Computed values

Compound, Space group, System, Theory, Remark, Formation energy [eV]
LaPd₂Ge₂, No. 139, "neutral La antisite on the Pd site (LaPd), 25-atom cell, chemical potentials of the pure elements", DFT-PBE, -, 1.52
Nb₂CN, No. 44, "neutral N antisite on the C site (NC), 32-atom cell, chemical potentials of the pure elements", PET-OMat-S (machine-learned potential), -, -2.03
NaLiTaNbO₆, No. 5, "neutral O monovacancy (VO) (site 2 of 3), 30-atom cell, chemical potentials of the pure elements", SevenNet-l3i5 (machine-learned potential), -, 5.58
Ti₂Ga, No. 194, "neutral Ti monovacancy (VTi) (11-fold site), 36-atom host supercell, Ti-rich regime", DFT (LDA), doubtful: it includes the strain energy of another functional's geometry, 2.23
TiTaAl₆, No. 65, "neutral Ti monovacancy (VTi), 32-atom cell, chemical potentials of the pure elements", rSCAN, doubtful: it includes the strain energy of another functional's geometry, 2.37
RuRhAl₂, No. 6, "neutral Rh monovacancy (VRh) (site 1 of 3), 24-atom cell, chemical potentials of the pure elements", DFT-PBE, -, 2.64
LuThAl₆, No. 187, "neutral Lu antisite on the Al site (LuAl) (12-fold site), 24-atom cell, chemical potentials of the pure elements", PET-OMat-S (machine-learned potential), -, 0.90
AgAl, No. 187, "neutral Al self-interstitial (Alᵢ), 36-atom supercell at +0.8% equibiaxial strain parallel to (0001), Ag-rich growth conditions", MACE-MPA-0 (machine-learned potential), -, 2.79
Sc₃InN₄, No. 166, "neutral N monovacancy (VN) (next to 3 In and 3 Sc), 32-atom cell, chemical potentials of the pure elements", DFT-PBEsol, -, 2.07
BaSrCd₄P₄, No. 12, "neutral Cd monovacancy (VCd) (site 1 of 2), 30-atom cell, chemical potentials of the pure elements", DFT-r2SCAN, -, 2.56
Mg₃ICl₅, No. 157, "neutral Cu interstitial (Cuᵢ), 27-atom cell, chemical potentials of the pure elements", PET-OMat-S+D3(BJ) (machine-learned potential), -, 3.34
HfTaSe3Te, Pm, "neutral Se vacancy (site 5 of 6), 24-atom cell, from the pure elements", MACE-MPA-0 (machine-learned potential), doubtful: it includes the strain energy of another functional's geometry, 2.61
AlB2-type ZrB2, P6/mmm, "neutral B vacancy, 24-atom cell, B-rich", WC, doubtful: it includes the strain energy of another functional's geometry, 4.07
TaWS₃Te, No. 156, "neutral W antisite on the S site (WS) (site 2 of 3), 24-atom cell, chemical potentials of the pure elements", r²SCAN+rVV10, doubtful: it includes the strain energy of another functional's geometry, 4.65
AlAs, Imm2, "neutral Al interstitial, under -1.6% of biaxial strain in the (110) plane, 32-atom cell, Al-rich", MACE-MPA-0 (machine-learned potential), -, 1.93
β-indium monoselenide, No. 194, "neutral O interstitial (Oᵢ), 32-atom supercell at -4.5% equibiaxial strain parallel to (0001), In-rich growth conditions", DFT (LDA), doubtful: it includes the strain energy of another functional's geometry, -0.44